PET-OMAD-S (machine-learned potential) run on orthorhombic TiNbAl₃Pt₃ (Pmm2, orthorhombic) finished: shear modulus (Hill average) = 75.55 GPa, Young's modulus (Hill average) = 196.7 GPa, highest zone-centre vibration of the computed cell = 345.6 cm⁻¹, energy of mixing from Nb2Al3Pt3 and Ti2Al3Pt3 in the Pmmn structure = 3.491 meV/atom, Poisson's ratio (Hill average) = 0.302, longitudinal speed of sound in a polycrystal = 4.928 km/s
PET-OMAD-S (machine-learned potential) run on orthorhombic HfZr₂Rh₃ (Immm, orthorhombic) finished: shear modulus (Hill average) = 50.66 GPa, Young's modulus (Hill average) = 138.2 GPa, Poisson's ratio (Hill average) = 0.364, longitudinal speed of sound in a polycrystal = 4.729 km/s, transverse speed of sound in a polycrystal = 2.188 km/s, elastic Debye temperature = 282.5 K
MACE-MPA-0 (machine-learned potential) run on monoclinic SrPb₂Sn₃Se₉ (C2, monoclinic) (remark: doubtful: it relaxed to a cell whose proportions differ from the given one's by over 8%) finished: shear modulus (Hill average) = 4.03 GPa, Young's modulus (Hill average) = 11.28 GPa, highest zone-centre vibration of the computed cell = 179.4 cm⁻¹, energy of mixing from PbSnSe3 and SrSnSe3 in the Amm2 structure = -11.22 meV/atom, Poisson's ratio (Hill average) = 0.401, longitudinal speed of sound in a polycrystal = 2.163 km/s
PET-OMat-S (machine-learned potential) run on FeCo2Pt (I-4m2) finished: shear modulus (Hill average) = 79.67 GPa, Young's modulus (Hill average) = 201.9 GPa, elastic constant C11 = 193.7 GPa, elastic constant C12 = 114.9 GPa, elastic constant C13 = 113.1 GPa, elastic constant C33 = 235.9 GPa
GAM run on hexagonal NaBC (P6̄m2, hexagonal) finished: shear modulus (Hill average) = 110.7 GPa, Young's modulus (Hill average) = 260.9 GPa, elastic constant C11 = 492.1 GPa, elastic constant C12 = 63.77 GPa, elastic constant C13 = -1.35 GPa, elastic constant C33 = 221.3 GPa
DFT-PBEsol run on monoclinic Ca₃Y₃As₂PS₃ (Cm, monoclinic) finished: shear modulus (Hill average) = 46.76 GPa, Young's modulus (Hill average) = 114.1 GPa, highest zone-centre vibration of the computed cell = 274.9 cm⁻¹, energy of mixing from CaYAsS and CaYPS in the R3m structure = 1.067 meV/atom, Poisson's ratio (Hill average) = 0.220, longitudinal speed of sound in a polycrystal = 5.718 km/s
PET-MAD-S 1.6 (machine-learned potential) run on HfTaIr6 (Fm-3m) finished: shear modulus (Hill average) = 193.4 GPa, Young's modulus (Hill average) = 464.9 GPa, highest zone-centre vibration of the computed cell = 199.1 cm⁻¹, energy of mixing from TaIr3 and HfIr3 in the Pm-3m structure = -6.785 meV/atom, Poisson's ratio (Hill average) = 0.202, longitudinal speed of sound in a polycrystal = 4.986 km/s
SOGGA run on cubic YRhZn₄ (F4̄3m, cubic) finished: shear modulus (Hill average) = 70.96 GPa, Young's modulus (Hill average) = 179.7 GPa, elastic constant C11 = 226.4 GPa, elastic constant C12 = 78.78 GPa, elastic constant C44 = 69.12 GPa, Poisson's ratio (Hill average) = 0.266
PET-OMat-S (machine-learned potential) run on MgZrCo2 (Fm-3m) finished: shear modulus (Hill average) = 66.86 GPa, Young's modulus (Hill average) = 170.9 GPa, elastic constant C11 = 211.2 GPa, elastic constant C12 = 86.67 GPa, elastic constant C44 = 70.12 GPa, Poisson's ratio (Hill average) = 0.278
PET-MAD-S 1.6+D3(BJ) (machine-learned potential) run on monoclinic TaNb₂Se₆H₃ (Cm, monoclinic) finished: shear modulus (Hill average) = 29.92 GPa, Young's modulus (Hill average) = 74.71 GPa, highest zone-centre vibration of the computed cell = 1376 cm⁻¹, energy of mixing from TaSe2H and NbSe2H in the R3m structure = 0.822 meV/atom, Poisson's ratio (Hill average) = 0.249
MACE-MPA-0 (machine-learned potential) run on Pd2Ni2SnGe (P-1) finished: shear modulus (Hill average) = 23.74 GPa, Young's modulus (Hill average) = 67.25 GPa, highest zone-centre vibration of the computed cell = 265.9 cm⁻¹, energy of mixing from PdNiSn and PdNiGe in the P21/m structure = 35.47 meV/atom, Poisson's ratio (Hill average) = 0.417, longitudinal speed of sound in a polycrystal = 4.179 km/s
DFT-PBEsol run on tetragonal Y₃ZnGa₂ (P4/mmm, tetragonal) finished: shear modulus (Hill average) = 40.30 GPa, Young's modulus (Hill average) = 101.7 GPa, elastic constant C11 = 103.3 GPa, elastic constant C12 = 51.56 GPa, elastic constant C13 = 57.65 GPa, elastic constant C33 = 100.4 GPa